Computed values

compound  space group  theory  electron band mass [m0]
Ba3Be3As2PH3  No. 146  r²SCAN  0.81
gallium tantalum oxide (GaTaO4)  No. 109  r²SCAN  0.91